Simulation summary

the gas-phase oxidative addition MoCp2 + CH4 → MoH(CH3)Cp2
functional: r²SCAN-D4//ωB97X-D3(BJ)
remark: the same calculation in ωB97M-V missed its lab check on activation energies
ΔH‡ (298 K, triplet path, vs. separated reactants): 147.1 kJ mol⁻¹

the gas-phase reaction CoCp(C2H4)2 + NH3 → Co(NH2)(C2H4)2 + CpH
functional: r²SCAN-D4//ωB97M-V
remark: not checked against measurements; the products need a change of spin; the barrier from the reactants' complex may be much higher
enthalpy of activation at 298 K (one step, relative to separated reactants): 201.4 kJ mol⁻¹